Calculations on Ba₂YCu₃O₈ (P4/mmm, #123) with GGA-PBEsol yield a DOS near EF (about ±0.4 eV) of 0.519 states/eV per atom.

With MACE-MPA-0 (machine-learned potential), we obtain for La2Ni2Ga3Al (Cmmm) a mean atomic volume of 20.0 Å³/atom.